Calculated properties

Crystal; Space group; Functional; Remark; Highest Γ-point phonon frequency [cm^-1]
Cu4P2BrCl; No. 82; MACE-MPA-0 (machine-learned potential); without LO-TO splitting; 284
FeNiCu2; No. 99; DFT-PBEsol; without LO-TO splitting; 287
Cu8Ga; No. 139; DFT-PBEsol; without LO-TO splitting; 226
V10Os; No. 12; MACE-MPA-0 (machine-learned potential); without LO-TO splitting; 277
Ba5Bi2OS; No. 123; SevenNet-0+D3(BJ) (machine-learned potential); without LO-TO splitting; 262
In3GaSe3S; No. 160; rev-vdW-DF2; without LO-TO splitting; 265
AsGaO2S; P4mm; DFT-PBEsol; without LO-TO splitting; 593
Ti2ReIr2CoAl2; No. 115; MACE-MPA-0 (machine-learned potential); without LO-TO splitting; 340
CaAuAs; P-6m2; DFT-PBEsol; without LO-TO splitting; 194
In5AsSb4; Cmmm; PET-OMAD-S (machine-learned potential); without LO-TO splitting; 137
PdAgCuO4; No. 74; MACE-MPA-0 (machine-learned potential); without LO-TO splitting; 466
Nb7W5; Cmmm; PET-OMat-S (machine-learned potential); without LO-TO splitting; 238
PtNiGeSi; No. 6; SevenNet-0 (machine-learned potential); without LO-TO splitting; 355
Ti3SiO; No. 221; DFT-PBEsol; without LO-TO splitting; 650
FrAg2CuS2; No. 12; PET-MAD-S 1.6 (machine-learned potential); "doubtful: it relaxed to a cell whose proportions differ from the given one's by over 8%; without LO-TO splitting"; 379
HgCdS2; R3m; Stillinger-Weber (force field); without LO-TO splitting; 370